compound, symmetry, system, theory, remark, "first (lowest) phonon-scattering resonance frequency, from phase shifts, whether sharp or broad [THz]"
3C-SiC, F-43m, "Zr on Si's site, neutral", r2SCAN + T-matrix, not checked against measurements, 4.8